DFT results

Q: What does vdW-DF-C09 give for IrPt2Te6 [C2/m]?
A: The formation energy is -0.2 eV per atom.